Simulation summary

At the ωB97X-D3(BJ) level, the gas-phase adduct of Ta(CH3)3(OH)Cl with H2O preceding protonolysis to Ta(CH3)3(OH)2 and HCl (multiplicity: singlet) shows a Ta-Cl internuclear distance for the bond broken in going from reactants to products of 2.39 angstrom, a Mayer bond order (MBO) of the Ta–Cl bond cleaved during the reaction of 1.03, a H-O internuclear distance for the bond broken in going from reactants to products of 0.97 angstrom, a Mayer bond order (MBO) of the H–O bond cleaved during the reaction of 0.96, a Ta-O bond distance (bond that forms during the reaction) of 2.50 angstrom and a MBO of the Ta–O bond that forms in the reaction of 0.24.